Computed values

## MnFe6Co5 (space group Cmmm), dilute Cu solute
DFT-r2SCAN results
enthalpy of solution of Cu: -0.14 eV
heat of solution of copper at its solubility limit: -0.04 eV
volume change per Cu solute atom: -1.5 Å^3
change in heat of solution ΔH_sol on going from the elemental reference to saturation: 0.09 eV

## GeTeS (space group P21/c)
r²SCAN+rVV10 results
bulk modulus B_0: 18 GPa

## monoclinic Sn3SbSe6 (space group P2_1/m, #11), neutral Se monovacancy (V_Se)
r²SCAN+rVV10 results
total magnetic moment change ΔM upon vacancy formation: 0.00 μB

## MnP-type iridium monosilicide, interstitial Mg atom (Mg_i)
DFT-r2SCAN results
voltage for inserting one magnesium atom: -0.90 V
relaxation volume Ω_rel of an interstitial magnesium atom: 22.2 Å^3
M_tot(host cell + one Mg atom) − M_tot(host cell): 0.00 μB